Computed values

Ba4Mn3O10 (Cmce) was studied in HSE06, where its net spin moment equals 0.00 μB per atom. Within r2SCAN, Bi2Hf6Os (P-62m) is found to have a net spin moment of 0.00 μB per atom. N5Zr6 (C2/m) was studied in PBEsol, where its net spin moment equals 0.00 μB per atom. B4Ce2Ni5 (C2/m) was studied in r2SCAN, where its net spin moment equals 0.00 μB per atom. HgMg26Se27 (Fm-3m) was studied in HSE06, where its net spin moment equals 0.00 μB per atom. Within r2SCAN+rVV10, C2TaV3 (Imma) is found to have a net spin moment of 0.00 μB per atom. Within r2SCAN+U, La8YCu7O24 (Pm-3m) is found to have a net spin moment of 0.04 μB per atom. Within PBEsol, Nb3Te (Pm-3n) is found to have a net spin moment of 0.00 μB per atom. Within r2SCAN+rVV10, Mg3N4W (Pmn2_1) is found to have a net spin moment of 0.00 μB per atom. Within r2SCAN, CoNbSi (Pnma) is found to have a net spin moment of 0.00 μB per atom. Within r2SCAN, Al8NiZr2 (P4/mmm) is found to have a net spin moment of 0.00 μB per atom. Within r2SCAN, AgMn15Ni16 (Fm-3m) is found to have a net spin moment of 2.26 μB per atom.